DFT results

PBEsol ΔSCF on r2SCAN+rVV10 geometries gives a surface Ir atom (bonded to 9 Ir, and to Ga of the adsorbate; level with the adsorbate-free surface's top heavy atom; one of 3 alike) beside reacted GaEt3 (split into C2H5Ga (on Ir) and 2 × C2H5 (on Ir)) on bare Ir(111) (coverage 0.98 per nm²) (remark: its lab check passed, but had no case like this; other products may be lower) an Ir 4f7/2 binding energy (referenced to the Fermi level, calibrated to one measured line) of 60.31 eV and an Ir 4f7/2 core-level shift with respect to the substrate line of -0.50 eV.